Calculated properties

1. PtNiNb$_4$ [P2/m]: MACE-MPA-0 (machine-learned potential) ΔE$_{mix}$ vs. Fmmm Nb$_2$Pt and Fmmm Nb$_2$Ni -13.34 meV/atom